First-principles data

We ran the study of adsorption in HSE06 (starting from r2SCAN's structures) on orthorhombic BaPtAs$_2$(010) surface [Cmcm] (slab: large) and found that its sulfur adsorption energy calculated with the HSE06 hybrid functional is -0.079 eV.

We ran the study of adsorption in HSE06 (starting from r2SCAN's structures) on the (10-2) surface of Na5GeAs3 [P21/c] and found that its sulfur adsorption energy calculated with the HSE06 hybrid functional is -0.81 eV.